Calculated properties

HISS + transition-state theory with a kT/h prefactor predicts that oxygen vacancy near the a-Al₂O₃/a-InGaZn₄O₇ interface (6.7 Å into the amorphous InGaZn4O7 from interface 2, total charge +2, reaction: H in the O vacancy + H on a nearby anion → the vacancy + H2) (remark: one path at one site in one model; may include a change elsewhere in the stack; not checked against measurements) has a log10 of the ZPE-corrected forward rate constant in s⁻¹ at 125 °C of -5.1, a log10 of the ZPE-corrected forward rate constant in s⁻¹ at 400 °C of 2.5, a log10(k_rev/s⁻¹) with zero-point energy correction at 125 °C of 5.3 and a log10(k_rev/s⁻¹) with zero-point energy correction at 400 °C of 8.6.
r²SCAN + transition-state theory with a kT/h prefactor gives a Si dangling bond (backed by two Si and one Ge, a model of the Pb1 centre) near the interface of SiO2 on Si0.75Ge0.25(001) strained to Si (1.0 Å into the Si0.75Ge0.25 from interface 1, total charge 0, reaction: Si• + H2 → Si-H + H) (remark: one path at one site in one model; the same calculation in HSE06 missed its lab check) a log10 of the ZPE-corrected forward rate constant in s⁻¹ at 125 °C of -0.9 and a log10 of the ZPE-corrected forward rate constant in s⁻¹ at 400 °C of 5.0.